First-principles data

Calculations on a surface Si atom (bonded to 3 Si, and to O of the adsorbate; 0.5 Å below the adsorbate-free surface's top heavy atom) beside intact adsorbed MeOH on unpassivated silicon (100) in the p(2×2) tilted-dimer structure (adsorbed at an areal density of 0.85/nm²) with r2SCAN+rVV10 yield a shortest Si–Si bond length of 2.35 Å, a longest Si–Si bond length of 2.39 Å and a Si–O bond length to the adsorbate of 1.90 Å.